DFT (r2SCAN) run on rhombohedral Ag6(TeO6)(O2) in R-3 finished: electrons per atom (filled shells, Ag 4d) = 9.8, band centre from the valence band top (filled shells, Ag 4d) = -2.96 eV, electrons per atom (filled shells, Te 5s) = 0.7, band centre from the valence band top (filled shells, Te 5s) = -10.69 eV, electrons per atom (filled shells, Te 5p) = 1.3, band centre from the valence band top (filled shells, Te 5p) = -6.60 eV
DFT (r2SCAN) run on cubic Zr6Pt7Al16 in Fm-3m finished: interband ε2 (0.5 eV) = 38, interband ε2 (0.75 eV) = 20, interband ε2 (1 eV) = 21, interband ε2 (1.25 eV) = 20, interband ε2 (1.5 eV) = 21, interband ε2 (2 eV) = 18